Calculated properties

Compound	Space group	Functional	CIELAB lightness	CIE a*	b* (CIELAB color)	Chroma in the CIE L*a*b* colour space
Mg2InN	R-3m	DFT-r2SCAN	85	0.00	6	6
Ca3Ga9Al2	#71	DFT-r2SCAN	85	0.00	-1	1
Y3IrPd2In3	P-62m	DFT-r2SCAN	73	3	-3	4
Fe5Rh	#123	DFT-r2SCAN	79	0.00	1	1
MgNbRh2	#139	DFT-r2SCAN	77	3	-2	4
W5Al	#65	DFT-r2SCAN	81	1	1	2
Bi8S3	#166	r²SCAN+rVV10	79	0.00	-6	6
TiMn2Ga4	#139	DFT-r2SCAN	76	-1	2	2
Hf2CuSi2	#12	DFT-r2SCAN	75	-1	3	3
Co2FeGa	#123	DFT-r2SCAN	81	2	-5	5
VFeIrZn	F-43m	DFT-r2SCAN	81	-1	0.00	1
La2CuGa7	#99	DFT-r2SCAN	82	0.00	1	1
ScMgMo	#129	DFT-r2SCAN	81	-1	1	1
InP3	R-3m	DFT-r2SCAN	73	2	4	4
Ta3WRu2	P4/mmm	DFT-r2SCAN	81	0.00	1	1
Nb4Ge2CN	#164	DFT-r2SCAN	79	4	1	4
Y3GeN2	#194	DFT-r2SCAN	76	-2	17	17
TiTa2Nb2B6	#65	DFT-r2SCAN	76	2	5	5
La2Rh	#63	DFT-r2SCAN	76	3	1	3
YMgRh4	F-43m	DFT-r2SCAN	86	2	2	3
Ca3In3SnBi2	#189	r²SCAN+rVV10	77	-3	-7	7
Ba2CuSbO6	#139	DFT-r2SCAN	63	-9	42	43
W3Al8	#12	DFT-r2SCAN	76	-1	-2	2
In6GaSn5	#71	DFT-r2SCAN	94	0.00	0.00	0.00
La4SiTe2Se	#10	r²SCAN+rVV10	58	1	-3	3
MgRh2B2	#70	DFT-r2SCAN	75	1	2	3
NiPt5Ag2	I4/mmm	DFT-r2SCAN	86	0.00	4	4
Sc2NiIrGa4	#38	DFT-r2SCAN	76	2	5	5
Sr2Rh4Sn3Ge	#115	DFT-r2SCAN	79	0.00	7	7
MgSb	Pnma	r²SCAN+rVV10	71	4	6	7
FeIr3	#221	DFT-r2SCAN	90	-2	1	2
Zr2IrGa	P21/m	DFT-r2SCAN	76	1	4	4